DFT results

Crystal & Space group & Theory & Remark & net magnetization [μB/atom] \\
\hline
TiO2(B) & C2/m & r2SCAN+rVV10 & - & 0.0 \\
MgBaPF & P4/nmm, No. 129 & r²SCAN & - & 0.0 \\
V₂Ti₂Ga₂N₃ & P-3m1, No. 164 & r²SCAN & the magnetic order is undecided & 0.0 \\
Bi₂B₈O₁₅ & P-1, No. 2 & r²SCAN & - & 0.0 \\
SnIn₃Cl₅ & Pc, No. 7 & r2SCAN+rVV10 & - & 0.0 \\
AgTe₃I & Pmna, No. 53 & r2SCAN+rVV10 & - & 0.0 \\
PtNiGe & Pnma, No. 62 & r²SCAN & - & 0.0 \\
Te₂Br & P4/nmm, No. 129 & r2SCAN+rVV10 & - & 0.0 \\